First-principles data

compound & symmetry & theory & bulk modulus [GPa] \\
\hline
Zn3MnS4 & P3m1, No. 156 & r2SCAN+U & 73 \\
Ga2BiSb & I-42d, No. 122 & r2SCAN+rVV10 & 50 \\
Ca2Rh2Al & C2/c, No. 15 & r2SCAN & 78 \\
SiS2 & Fd-3m, No. 227 & r2SCAN & 76 \\
NaAgV2O4F4 & P2/c, No. 13 & r2SCAN & 61 \\
stannite Cu2CdSiTe4 & - & r2SCAN & 54 \\
Mg2Sn3O8 & P63mc, No. 186 & r2SCAN & 132 \\
Mg14ZnBi & P-6m2, No. 187 & r2SCAN & 42 \\
Ba3ZrF10 & Cmcm, No. 63 & r2SCAN & 65 \\
ordered Mg0.8Cd0.2S & R3m, No. 160 & r2SCAN & 60 \\
SrMnPF & P4/nmm, No. 129 & r2SCAN & 63 \\
ordered Cu2Cd0.5Zn0.5SnS4 & P-42m, No. 111 & r2SCAN & 74 \\
orthorhombic MgGeN2 & - & r2SCAN+rVV10 & 165 \\
Cu2HgSnTe3S & Cm, No. 8 & r2SCAN+rVV10 & 56 \\
Sb8Se3 & R-3m, No. 166 & r2SCAN+D4 & 35 \\
Ba2Al2Br & P63/mmc, No. 194 & r2SCAN+rVV10 & 32 \\
Cu2HgSnSe3S & Cm & r2SCAN+rVV10 & 66 \\
NaHf3S6 & C2/m, No. 12 & r2SCAN+rVV10 & 37 \\
MAB phase Mn2AlB2 & - & r2SCAN & 138 \\
PtPb2 & I4/mcm, No. 140 & r2SCAN & 83 \\
LiSc2O3 & Cmmm, No. 65 & r2SCAN & 175 \\
BaPdSi & P213, No. 198 & PBEsol & 70 \\
CaCdSn & P-62m, No. 189 & r2SCAN & 48 \\
PbY3N2 & P63/mmc, No. 194 & r2SCAN & 112 \\